ordered Mg0.5Zn0.5Te0.25S0.75 (Cm, #8) by DD-r²SCANH -> theoretical band-gap energy 3.04 eV
Sc3As2Bi (P6_3/mmc, #194) by MACE-MPA-0 (machine-learned potential) (remark: without LO-TO splitting) -> top zone-centre optical mode 239 cm-1
V2Co3Ni3 (Pmmm, #47) by PET-OMat-S (machine-learned potential) -> bulk modulus 215 GPa
MnRh2In (P4/mmm, #123), (001) plane strained biaxially by +2% by optB86b-vdW -> density of states N(E) averaged over approximately EF ± 0.2 eV 0.739 states/eV per atom, mean Fermi speed 2.273 10⁵ m/s, spin polarisation in the vicinity of the Fermi level 66.71 %, largest on-site spin moment 3.578 μ_B, strain energy Es 7.838 meV atom⁻¹, average in-plane stress (tensile positive) 3.957 GPa
In3Ga2As5 (P4/mmm), on the lattice of In3Ga2Sb5 by PBEsol -> mean nearest-neighbour distance 2.810 Å, As-site bond distance averaged over the first neighbor shell 3.345 Å
CBr4N2S3 (Pna2_1, #33), at a pressure of 1 GPa by HISS -> theoretical band-gap energy 2.52 eV
Na2Li2TiS2O2 (C2/m, #12), at a pressure of 16 GPa by TASK -> strong optical absorption onset E_onset at 10 μm⁻¹ 2.112 eV, optical reflectance for 589 nm light 24.39 %, RI at 589 nm 2.872, optical constant k at λ = 589 nm 0.450, RI at 193 nm 1.679, optical constant k at λ = 193 nm 0.739
AuIn4P2 (C2/m, #12), lattice fixed to that of AuSn4P2 by SG4 -> theoretical band-gap energy 0.00 eV
SrGaSiH (P3m1), +2.4% biaxial strain in the (10-10) plane by r2SCAN -> electron effective mass 0.27 m0
Bi6S2Te7 (C2/m) by PET-MAD-S 1.6+D3(BJ) (machine-learned potential) -> cell volume per atom 33.0 Å^3/atom
MnPtNi2 (P4/mmm) by LDA (remark: doubtful: it includes the strain energy of another functional's geometry) -> ΔHf -0.11 eV per atom
ordered PbSnS1.5Te0.5 (Pmm2, #25) by LDA (remark: doubtful: it includes the strain energy of another functional's geometry) -> ΔHf -0.44 eV per atom